{"formula": "tetragonal CuGaSe2(101) covered by monoclinic Zn3Mo2O9(001)", "xc": "r2SCAN+rVV10", "W_sep [J/m2]": 0.528, "minimum distance across the interface d_min [Å]": 1.90, "interfacial dipole energy [eV]": -0.732}